{"formula": "monoclinic RuInCu2O6", "sg": "C2/c, no. 15", "xc": "r2SCAN+U", "total magnetic moment per atom [μB/atom]": 0.00}
{"formula": "tetragonal NiCs2O2", "sg": "I4/mmm, no. 139", "xc": "r2SCAN+U+rVV10", "total magnetic moment per atom [μB/atom]": 0.00}
{"formula": "spinel Cr2CuTe4", "xc": "r2SCAN+rVV10", "total magnetic moment per atom [μB/atom]": 0.78, "experiment": "saturation moment per atom 0.704 μB (normal spinel)"}
{"formula": "cubic PuO2", "sg": "Fm-3m, no. 225", "xc": "DFT-r2SCAN", "total magnetic moment per atom [μB/atom]": 0.00}
{"formula": "Zr2V17", "sg": "R-3m", "xc": "DFT-r2SCAN", "total magnetic moment per atom [μB/atom]": 0.06}
{"formula": "hexagonal Fe2Mn3Si3", "sg": "P63/mcm, no. 193", "xc": "DFT-r2SCAN", "total magnetic moment per atom [μB/atom]": 1.61}
{"formula": "La3Ni", "sg": "Pnma", "xc": "DFT-r2SCAN", "total magnetic moment per atom [μB/atom]": 0.09}
{"formula": "hexagonal MnBaSe3", "sg": "P63/mmc, no. 194", "xc": "r2SCAN+rVV10", "total magnetic moment per atom [μB/atom]": 0.00}
{"formula": "monoclinic VHg3O2F6", "sg": "C2/m, no. 12", "xc": "r2SCAN+U+rVV10", "total magnetic moment per atom [μB/atom]": 0.08}
{"formula": "monoclinic EuKGeS4", "sg": "P21, no. 4", "xc": "r2SCAN+rVV10", "total magnetic moment per atom [μB/atom]": 0.86}
{"formula": "monoclinic Zr2Gd2O7", "sg": "C2/m, no. 12", "xc": "DFT-r2SCAN", "total magnetic moment per atom [μB/atom]": 0.00}
{"formula": "monoclinic Ti3Y2Si4", "sg": "P21/c, no. 14", "xc": "DFT-r2SCAN", "total magnetic moment per atom [μB/atom]": 0.14}
{"formula": "tetragonal Ag3Ti2", "sg": "P4/nmm, no. 129", "xc": "DFT-r2SCAN", "total magnetic moment per atom [μB/atom]": 0.00}
{"formula": "orthorhombic Co2MnSc2", "sg": "Immm, no. 71", "xc": "DFT-r2SCAN", "total magnetic moment per atom [μB/atom]": 0.82}
{"formula": "Ca2MnCu3As4", "sg": "P-4m2", "xc": "DFT-r2SCAN", "total magnetic moment per atom [μB/atom]": 0.00}
{"formula": "K2NiRh2O6", "sg": "C2/m", "xc": "r2SCAN+U", "total magnetic moment per atom [μB/atom]": 0.00}
{"formula": "tetragonal NiCoFeMo", "sg": "I-4m2, no. 119", "xc": "DFT-r2SCAN", "total magnetic moment per atom [μB/atom]": 0.74}
{"formula": "trigonal ZrUAcS6", "sg": "P-31c, no. 163", "xc": "r2SCAN+rVV10", "total magnetic moment per atom [μB/atom]": 0.00}
{"formula": "tetragonal Ga2SbS4", "sg": "I4/m, no. 87", "xc": "r2SCAN+rVV10", "total magnetic moment per atom [μB/atom]": 0.00}
{"formula": "monoclinic C4H16Mn2N2O14P2", "sg": "P21/c, no. 14", "xc": "r2SCAN+U+rVV10", "total magnetic moment per atom [μB/atom]": 0.00}
{"formula": "monoclinic KCuH2Se2O6Cl", "sg": "P2/c, no. 13", "xc": "DFT-r2SCAN", "total magnetic moment per atom [μB/atom]": 0.00}
{"formula": "hexagonal TiCsAt3", "sg": "P63/mmc, no. 194", "xc": "r2SCAN+rVV10", "total magnetic moment per atom [μB/atom]": 0.00}
{"formula": "monoclinic Pd3MgK2F12", "sg": "C2/m, no. 12", "xc": "DFT-r2SCAN", "total magnetic moment per atom [μB/atom]": 0.00}
{"formula": "monoclinic PtBiSr2O6", "sg": "C2/m, no. 12", "xc": "DFT-r2SCAN", "total magnetic moment per atom [μB/atom]": 0.00}